trigonal Cu2 Hf3 Os1 (20-21) surface in P-3m1 by DFT-r2SCAN => γ_surf 2.1 J/m^2
tetragonal Cd5 O1 S4 in I-4 by DD-RSH-CAM with spin-orbit coupling => computed energy gap 2.3 eV
orthorhombic Ag2CrO4 by DFT-r2SCAN => theoretical density 5.74 g cm⁻³, decomposition energy (negative if stable) -54 meV atom⁻¹, cohesive energy of the solid 4.11 eV per atom; vs lab value: density 5.63 g/cm³ (298 K)
NaAuO2 in P21/c by DFT-r2SCAN => magnetization M 0.0 Bohr magnetons per atom
Li4Ag4In in I4/mmm by DFT-r2SCAN => shear modulus μ 20 GPa, Young's modulus of elasticity 52 GPa
Zr4TaAl3 in I4/mcm, (001) surface by DFT-r2SCAN => γ_surf 2.0 J/m^2
orthorhombic Al20 Gd11 O48 Y1 (010) surface in F222 by DFT-r2SCAN (remark: may be polar) => γ_surf 2.1 J/m^2
orthorhombic Co1 Cu1 Zr1 (013) surface in Imma by DFT-r2SCAN => γ_surf 2.0 J/m^2